Computed values

Si on Al's site near the interface of Al2O3 on Si(001), 3.6 Å into the amorphous Al2O3 from interface 2, the lower (001) face of Si against Al2O3, at a site bonded to 4 O
functional: hybrid DFT (HSE06)
remark: one site in one model; shallow levels aren't counted; includes a wider rearrangement of the stack
stable charge q for E_V ≤ E_F ≤ E_C of Si: 1 e

oxygen vacancy near the interface of silicon (001) with Si4O5N2, 0.6 Å into the amorphous Si4O5N2 from interface 1
functional: DFT (r2SCAN)
remark: one site in one model; shallow levels aren't counted
stable charge q for E_V ≤ E_F ≤ E_C of Si: 0.00 e

interstitial O near the interface of HfSiO4 on Si(001), 0.7 Å into the Si from interface 2, the lower (001) face of Si against HfSiO4, bonded to 2 Si at charge 0
functional: TASK
remark: one site in one model; shallow levels aren't counted
stable charge q for E_V ≤ E_F ≤ E_C of Si: 0.00 e

N dangling bond (backed by two Si) with added OH near the interface of nitrided SiO2 on Si(001), 2.0 Å into the amorphous SiO2 from interface 2
functional: hybrid DFT (HSE06)
remark: one site in one model; shallow levels aren't counted; a lower structure may be missing
stable charge q for E_V ≤ E_F ≤ E_C of Si: 0.00 e

nitrogen substituting for silicon with added hydrogen close to the interface between Si3N4 and Si(001), 9.0 Å into the Si from interface 2
functional: hybrid DFT (HSE06)
remark: one site in one model; shallow levels aren't counted; the passivant doesn't stay bonded at the defect
stable charge q for E_V ≤ E_F ≤ E_C of Si: 0.00 e

Si on Hf's site near the interface of Hf0.5Zr0.5O2/SiO2 on Si(001), 0.8 Å into the amorphous SiO2 from interface 2, the first interface of SiO2 with Hf0.5Zr0.5O2, at a site bonded to 5 O
functional: HISS
remark: one site in one model; shallow levels aren't counted; includes a wider rearrangement of the stack
stable charge q for E_V ≤ E_F ≤ E_C of Si: 0.00 e

Si2N2O layer on Si(001), Si dangling bond (backed by three Si, a centre of the Pb family) with added Cl near the interface, 0.9 Å into the Si from interface 1
functional: HISS
remark: one site in one model; shallow levels aren't counted; a lower structure may be missing
stable charge q for E_V ≤ E_F ≤ E_C of Si: 0.00 e

an O vacancy near the interface of HfO2 on Si(001), 2.7 Å into the amorphous HfO2 from interface 1, the upper (001) face of Si against HfO2
functional: TASK
remark: one site in one model; shallow levels aren't counted; a nearby site is lower; a lower state of another sort isn't counted; a lower structure may be missing
stable charge q for E_V ≤ E_F ≤ E_C of Si: 2 e